Simulation summary

Task: estimate the r2SCAN+rVV10 result for the etch step Cl2(g) → Cl (held as an anion, near the surface but with no covalent bond to it) + Cl (on 1 S) (Cl2 breaking its Cl-Cl bond) on monolayer MoS2 (in-plane supercell area: 1.40 nm2).
Answer: Cl-Cl distance at the transition state (a bond that the reaction breaks) 3.25 Å and lower bound on the transition state's imaginary frequency 89 cm-1

Task: estimate the r2SCAN+rVV10 result for the etch step Cl2(g) → 2 Cl (together on the site's own Si), with the surface's Ge-Si (the named bond) and Si-Cl parted (the first reaction of Cl2 near the Si-Ge back bond of (*Ge)(*Si)SiCl2; once the site has reacted with 1 Cl2) on Si0.5Ge0.5(100)-(2×1) with one Cl per dimer atom (in-plane supercell area: 1.22 nm2) (remark: includes the strain of a crowded layer; one random arrangement of the alloy).
Answer: Cl-Cl distance at the transition state (a bond that the reaction breaks) 2.11 Å and lower bound on the transition state's imaginary frequency 86 cm-1